{"compound": "HfTaSn2S8", "space_group": "C2/m", "method": "r²SCAN+rVV10", "density of electronic states g(E) within roughly 0.4 eV on either side of the Fermi level [states/eV per atom]": 0.219}